DFT results

Q: What does HSE06, on r2SCAN's cells give for TlSe-type TlInS₂?
A: The HSE06 band gap change under 1% in-plane tensile strain is 21 meV.

Task: estimate the HSE06, on r2SCAN's cells result for CaPbS₂ [P4/nmm].
Answer: HSE06 band gap change under 1% in-plane tensile strain 75 meV